Simulation summary

Formula, System, Theory, Remark, Result
low-density amorphous structure of InGaZnO₄ at 5.24 grams per cubic centimetre, "O atom (of a hydroxyl; neighbours In at 2.27 Å (which has 5 O), In at 2.31 Å (6 O), In at 2.31 Å (5 O); H at 0.997 Å; 1.0 Å from the defect) at interstitial H (charge -1; as a hydroxyl; nearest metals In at 2.6 Å, In at 2.6 Å, Ga at 2.7 Å, Ga at 2.8 Å and In at 2.8 Å)", LAK on r2SCAN geometries, "such values missed their lab check; a learned potential made the glass; metals trap two of the electrons, and in HSE06 such forms are almost never as stable as charge +1", quadrupole coupling C_Q of ¹⁷O -4.29 MHz; field-gradient asymmetry η 0.55
amorphous In2O3, "O atom (bonded to 4 In; 2.70 Å from the defect) at interstitial H (charge -1; as H on metal; nearest metals In at 1.8 Å, In at 2.2 Å, In at 2.8 Å, In at 3.4 Å and In at 3.5 Å)", r²SCAN, such values missed their lab check; a learned potential made the glass; usually not the lowest form at this charge, quadrupole coupling C_Q of ¹⁷O -2.18 MHz; field-gradient asymmetry η 0.77
amorphous In-Ga-Zn oxide (In:Ga:Zn = 3:1:2), "O atom (bonded to 1 Ga and 3 Zn at 1.88 to 2.10 Å), defect-free, quenched sample 4", r2SCAN with semicore states, "such values missed their lab check; a learned potential made the glass; the sign means little, as η is near 1", quadrupole coupling C_Q of ¹⁷O 3.18 MHz
amorphous form of Ga₂O₃, "O atom (bonded to 3 Ga; 3.05 Å from the defect) at interstitial H (charge -1; as H on metal; nearest metals Ga at 1.5 Å, Ga at 2.9 Å, Ga at 2.9 Å, Ga at 3.0 Å and Ga at 3.3 Å)", HSE06 on r2SCAN geometries, such values missed their lab check; a learned potential made the glass; usually not the lowest form at this charge, quadrupole coupling C_Q of ¹⁷O 6.13 MHz